With DD-PBE0 on HSE06 geometries, we obtain for a phosphorus atom occupying a silicon lattice site complexed with an oxygen atom occupying a carbon lattice site in 4H-silicon carbide (4H polytype, charge +2, spin 1/2, on the hexagonal site of C and the quasi-cubic site of Si, about Cs symmetry, nucleus: C with 1 P at 1.78 Å and 3 Si at 1.91 to 1.93 Å, 1.78 Å from the atom with the most spin, mean of 3 alike) an A_iso(¹³C) of 6.02 MHz, a b(¹³C) (where A∥ = a + 2b) of 6.68 MHz and a N↑ − N↓ in the atom's Voronoi cell of 0.061 electrons.